Calculated properties

product adduct in the gas-phase ligand-exchange reaction of WCl₅ with Ga(CH₃)₃ to give W(CH₃)Cl₄ and Ga(CH₃)₂Cl, doublet / ωB97M-V//ωB97X-D3(BJ) (remark: not checked against measurements; strong spin-orbit coupling is left out) / enthalpy minus the summed enthalpies of the isolated reactants, all at 298 K -135.0 kJ mol⁻¹